Computed values

| formula | system | method | remark | initial-state Bader charge of Al (no core hole) [e] | Bader charge of Al with the core hole (hole charge included) [e] |
|---|---|---|---|---|---|
| AlN(0001) with 75% F coverage relative to the top-layer Al sites | surface Al atom (bonded to 3 N; 2.1 Å below the adsorbate-free surface's top heavy atom) beside intact adsorbed GaMe3, coverage 1.00 per nm² | r2SCAN on r2SCAN+rVV10 geometries | the slab has an unscreened polarization field; at best metastable, as a reacted form is lower; a bond of the surface opens | 2.38 | 2.59 |